Q: What does r²SCAN give for RaSr2Se3 (space group P-3m1) (+2% biaxial strain in the (11-20) plane, other dimensions held) (remark: without LO-TO splitting)?
A: The highest Γ-point phonon frequency is 172 cm⁻¹.